Relaxed structures from a DFT study of these cases:
- an O vacancy with added S near the interface of amorphous HfO2 on amorphous InGa3Zn2O8
- an O vacancy near the interface of amorphous HfO2 on amorphous InGa3Zn2O8

They can include metastable forms and reference structures, such as a clean host or a free molecule. Learned potentials proposed many of the starting structures, and made any amorphous part.

A periodic cell (Ga30Hf40In10O160Zn20), relaxed in r2SCAN:
260
Lattice="11 0 0 0 11 0 0 0 25.96" pbc="T T T"
Ga 0.889 4.885 0.2
O 0.651 1.393 0.473
Ga 1.861 9.337 0.561
O 4.383 10.954 0.641
O 4.558 5.704 0.662
O 0.699 7.926 0.679
O 10.272 5.811 0.922
O 3.516 8.447 0.888
Zn 4.842 1.865 0.981
In 9.733 2.438 1.111
O 7.693 9.942 1.312
O 7.275 5.871 1.644
Zn 7.32 0.848 1.738
O 1.855 5.576 1.668
Zn 7.181 7.956 1.805
In 9.798 9.876 1.874
O 1.02 10.334 1.897
Zn 5.807 4.574 2.045
O 3.229 1.995 2.128
O 6.27 2.624 2.103
Ga 4.593 9.779 2.11
Ga 1.451 1.32 2.191
Ga 0.46 6.827 2.263
O 9.225 7.826 2.279
Zn 2.724 3.865 2.439
In 3.462 6.837 2.441
O 9.356 0.883 2.499
O 0.812 3.155 2.523
O 8.881 3.66 2.571
Ga 8.936 5.513 2.558
O 5.349 8.087 2.783
O 5.815 0.069 3.003
O 4.238 4.865 3.248
O 1.658 7.894 3.17
O 3.355 10.173 3.413
O 10.608 5.778 3.559
Zn 4.088 1.006 3.721
Zn 7.532 2.803 3.682
Ga 1.488 9.715 3.717
O 1.206 0.759 4.035
O 10.341 9.698 4.029
Ga 0.419 4.175 4.055
O 8.127 6.12 4.205
In 9.166 7.944 4.478
Ga 6.809 10.637 4.48
In 10.121 0.851 4.572
O 3.664 7.016 4.659
Ga 5.571 7.839 4.664
O 7.195 8.864 4.66
O 8.032 1.033 4.937
O 1.944 4.735 4.983
O 10.437 2.993 5.082
O 6.541 3.655 5.058
Ga 3.793 5.147 5.063
O 3.663 2.046 5.22
Ga 7.341 5.205 5.581
O 1.722 9.46 5.585
O 5.859 6.317 5.704
Ga 2.857 8.103 5.93
O 5.9 0.206 5.969
In 1.953 1.185 6.055
Zn 5.069 2.887 6.173
O 4.653 8.7 6.273
O 9.954 7.841 6.39
O 10.887 0.363 6.621
Zn 0.087 9.364 6.685
Ga 7.469 1.071 6.795
Ga 10.554 3.339 6.888
O 3.898 4.58 6.885
Zn 1.869 5.223 7.018
O 8.377 5.099 7.1
Ga 4.796 10.344 7.129
O 10.991 5.057 7.32
O 1.249 2.682 7.378
O 2.177 7.245 7.392
Zn 5.659 7.246 7.383
O 3.129 0.071 7.467
O 6.299 2.289 7.533
Ga 9.691 6.384 7.462
O 9.18 2.283 7.585
O 8.376 10.736 7.779
O 7.309 7.702 8.243
Ga 9.943 0.647 8.33
In 7.755 3.522 8.655
O 0.432 9.804 8.719
O 5.782 10.344 8.656
Ga 4.375 4.717 8.79
O 6.221 4.848 8.914
O 4.601 6.788 8.947
Ga 7.461 9.429 8.855
Ga 2.205 10.444 8.94
Zn 2.018 2.751 9.08
Zn 5.498 1.409 9.237
O 10.104 6.944 9.197
Ga 2.818 7.371 9.16
O 4.002 2.934 9.408
O 2.56 5.44 9.354
O 3.318 9.147 9.614
O 7.269 1.825 9.857
O 1.979 0.892 10.027
In 6.485 6.646 10.021
Ga 10.664 8.619 9.964
O 9.951 1.157 10.234
O 9.053 4.109 10.209
O 8.912 9.339 10.15
Ga 9.443 5.863 10.549
O 1.295 7.543 10.621
O 6.38 8.771 10.646
Ga 4.763 9.711 10.755
O 4.873 0.521 10.894
O 1.515 3.421 10.863
Ga 1.582 5.381 10.888
Zn 0.587 0.406 11.242
Ga 8.18 1.058 11.165
O 8.156 6.856 11.303
In 3.455 1.933 11.359
O 5.651 5.253 11.438
In 10.419 3.09 11.543
O 10.872 5.306 11.583
Ga 7.947 8.791 11.733
O 0.113 9.605 11.836
Zn 6.353 3.653 12.38
O 4.787 5.978 12.391
O 4.333 9.02 12.423
O 8.165 10.652 12.397
Ga 1.061 8.089 12.472
O 7.476 2.078 12.626
O 4.386 3.213 12.738
O 2.112 6.066 12.688
O 10.899 1.43 12.837
O 2.604 0.705 12.881
Ga 3.325 4.643 13.093
Zn 5.575 7.691 13.175
O 10.575 7.322 13.287
Zn 10.111 10.553 13.339
O 7.416 8.252 13.436
O 9.748 3.948 13.545
O 1.6 3.706 13.553
Zn 3.355 10.062 13.635
Hf 0.162 5.387 13.688
O 1.984 8.504 14.062
Hf 7.359 0.786 14.231
Hf 1.562 1.79 14.18
O 6.821 4.409 14.161
Zn 8.827 7.495 14.426
O 3.895 5.158 14.803
O 8.945 10.697 14.935
O 5.753 1.919 15.018
Hf 3.052 7.027 14.97
O 0.558 10.984 15.029
O 4.909 7.806 15.06
Hf 8.531 4.138 15.193
O 9.672 5.883 15.194
O 6.04 10.475 15.208
O 1.334 5.828 15.342
O 8.494 2.127 15.36
O 3.205 2.203 15.441
Hf 5.275 3.824 15.408
O 3.133 10.425 15.547
O 0.601 2.377 15.986
Hf 10.034 1.016 16.148
Hf 4.591 0.661 16.258
O 7.841 7.704 16.294
Hf 1.336 9.549 16.314
Hf 6.14 8.834 16.391
O 6.89 4.555 16.605
O 2.633 7.841 16.708
O 10.801 7.949 16.652
Hf 0.021 5.901 16.85
O 9.794 4.25 17.021
Hf 2.25 2.906 17.167
O 4.351 3.77 17.241
O 10.409 10.396 17.376
O 6.024 1.275 17.673
Hf 9.141 8.602 17.726
O 4.868 9.872 17.698
O 5.41 7.362 17.754
O 3.517 1.506 17.933
O 1.556 4.678 17.875
O 7.531 9.821 17.872
O 9.532 1.701 18.007
Hf 6.782 5.967 17.997
O 2.111 10.076 18.027
Hf 3.559 8.251 18.495
O 1.141 1.974 18.662
Hf 10.379 3.438 18.847
O 8.361 6.932 18.762
Hf 5.263 2.831 18.853
O 10.747 5.904 18.894
O 1.636 7.721 19.211
Hf 6.509 0.07 19.294
Hf 10.098 0.23 19.336
O 5.947 4.84 19.329
Hf 2.718 0.475 19.486
O 3.679 6.364 19.505
O 10.096 8.961 19.486
O 6.976 2.179 19.848
O 8.808 4.35 19.801
Hf 1.684 5.745 19.826
O 4.721 0.988 20.071
O 3.429 9.538 20.144
O 0.836 10.876 20.334
O 8.343 10.892 20.25
O 4.134 3.428 20.421
O 0.648 3.999 20.44
Hf 9.457 6.229 20.45
O 9.954 2.001 20.497
Hf 0.862 8.841 20.678
O 6.195 9.703 20.916
Hf 4.631 5.318 21.108
O 2.428 1.64 21.226
Hf 7.78 3.283 21.332
O 0.286 6.832 21.293
O 8.231 7.577 21.368
Hf 0.604 2.283 21.597
O 2.584 5.628 21.669
O 6.582 4.874 21.823
Hf 8.127 9.555 21.839
O 5.292 7.153 21.922
Hf 4.447 9.072 21.915
O 10.274 9.497 21.987
Hf 4.283 2.05 22.063
O 9.026 5.229 22.214
O 2.321 8.449 22.15
O 6.3 2.19 22.499
O 4.293 10.99 22.552
O 4.229 4.021 22.874
Hf 7.191 6.577 22.861
O 8.768 2.705 23.028
Hf 1.667 6.758 23.088
O 0.527 3.456 23.198
O 0.442 0.93 23.292
O 7.172 8.629 23.445
O 8.663 10.696 23.511
Hf 10.668 10.155 23.813
Hf 9.669 4.346 23.939
O 0.335 8.204 23.947
O 4.316 8.922 24.036
O 3.214 1.738 24.062
Hf 7.163 2.142 24.415
O 5.853 5.928 24.406
O 3.163 6.36 24.357
O 0.338 5.777 24.478
O 8.628 6.383 24.481
Hf 3.946 10.865 24.585
O 6.109 0.276 24.658
Hf 1.307 2.176 24.725
Hf 4.179 4.455 24.801
O 1.938 10.325 24.975
O 8.065 3.868 25.124
Hf 7.501 9.914 25.158
O 5.458 2.974 25.356
Hf 10.214 7.347 25.393
Hf 4.692 7.433 25.364
O 2.365 3.837 25.524
O 9.61 9.362 25.518
O 10.711 3.494 25.568
Zn 7.274 5.499 25.753
O 8.263 1.21 25.881
O 6.41 8.27 25.915
